Calculated properties

| crystal | system | method | ⟨d(Cr–Cl)⟩ [Å] | average Cr–OH₂ bond length [Å] | no. of H-bonds donated to outer H₂O | number of HOH···solute hydrogen bonds from the outer waters |
|---|---|---|---|---|---|---|
| aqueous [CrCl(H2O)4]⁺ | square pyramidal, quintet | B3LYP-D4/C-PCM with 12 explicit outer waters | 2.437 | 2.136 | 8 | 4 |